PBE predicts that SrSiF6 [P4/mnc] has a total magnetic moment per atom of 0.0 μB/atom.

r2SCAN+D4 predicts that Li4Bi4Cu2S9 [R-3m] has a ρ_calc of 5.43 g/cm³, a signed distance to the hull of all other phases (positive above) of 85 meV atom⁻¹ and an electronic density of states at the Fermi level N(EF) of 0.23 per eV per atom.

r2SCAN+rVV10 gives CsRbO [F-43m] a ρ_calc of 4.74 g/cm³, a signed distance to the hull of all other phases (positive above) of 37 meV atom⁻¹ and a cohesive energy Ec of 2.61 eV per atom.

PBE gives K4CaEuTe4 [I222] a maximum local moment m_max of 6.86 Bohr magnetons, a magnetization of 0.18 T and an energy gain of the FM state over the most stable alternative spin configuration of 0.0 meV per magnetic atom.

PBE gives Pt2PdSi [Pnma] a bulk modulus B0 of 192 GPa.

PBE predicts that LiGe2N3 [Cmc21] has a total magnetic moment per atom of 0.0 μB/atom.

r2SCAN gives NaIn2 [Imma] a total magnetic moment per atom of 0.0 μB/atom.

r2SCAN gives FeThO3F2 [C2/c] an E_form of -3.0 eV per atom.

r2SCAN predicts that TbCuZn [Imm2] has a ρ_calc of 8.57 g/cm³, a signed distance to the hull of all other phases (positive above) of 10 meV atom⁻¹ and an electronic density of states at the Fermi level N(EF) of 0.63 per eV per atom.

r2SCAN+rVV10 gives CsGdBeTe3 [Cmcm] a bulk modulus B0 of 23 GPa.

r2SCAN+rVV10 gives CuO [P6_222] a maximum local moment m_max of 0.52 Bohr magnetons, a magnetization of 0.00 T and an energy gain of the FM state over the most stable alternative spin configuration of -77 meV per magnetic atom. When CuO (C2/c) is measured, the ordered moment is 0.65 μB (for Cu).

r2SCAN predicts that YScNi4 [F-43m] has a V/N of 14 Å^3/atom.

PBEsol gives Cs2Ba3GeCl4 [Immm] a mean linear thermal expansion coefficient at 300 K (full QHA, PBEsol) of 48.4 10⁻⁶/K and a PBEsol thermal expansion mode cancellation ratio −α_neg/α_pos at 300 K of 5 %.

r2SCAN+U+rVV10 predicts that Cs3Mo2HBr8 [Cm] has a total magnetic moment per atom of 0.0 μB/atom.

G0W0 from r2SCAN predicts that LiAuF6 [R-3] (start: r²SCAN) has a smallest direct quasiparticle gap from G0W0 on top of r2SCAN of 6.01 eV and a direct QP gap minus fundamental QP gap (G_0W_0 from r2SCAN) of 0.02 eV.

r2SCAN+rVV10 predicts that KO3 [I4/mcm] has a ρ_calc of 2.28 g/cm³, a signed distance to the hull of all other phases (positive above) of 44 meV atom⁻¹ and a cohesive energy Ec of 3.09 eV per atom.